DFT results

According to r2SCAN+rVV10 on r2SCAN geometries, decohesion at a (111) layer of palladium atoms substituting for rhodium in cubic Rh (rhodium) in Fm3̄m (Pd areal density 4.0 nm⁻², i.e. 1 per 4 in-plane primitive cells, uncharged cell, interlayer spacing 2.19 Å at the cut) (remark: the same calculation in r2SCAN missed its lab check; r2SCAN probably overstates the clean faces' magnetism) has a change in the relaxed work of separation per Pd atom (its segregation energy from the crystal to the new surface, negative if it embrittles) of -0.47 eV and a relative change in the relaxed work of separation (from the pure crystal's) of -5.7 %. According to r2SCAN+rVV10 on r2SCAN geometries, decohesion at a (101̄0) layer of palladium atoms substituting for tantalum in hexagonal TaN (tantalum nitride) in P6̄m2 (WC prototype, Pd coverage 2.95 nm⁻², i.e. 1 Pd per 4 primitive in-plane cells, charge-neutral supercell, cut through an interplanar gap of 1.70 Å, one face N-terminated and the other Ta-terminated) (remark: not checked against measurements; r2SCAN probably overstates the clean faces' magnetism; the clean faces are a reconstruction, which may need heat to form) has a change in the relaxed work of separation per Pd atom (its segregation energy from the crystal to the new surface, negative if it embrittles) of -0.80 eV, a relative change in the relaxed work of separation (from the pure crystal's) of -7.7 % and a relaxed work of separation (both faces together) of 4.56 J/m².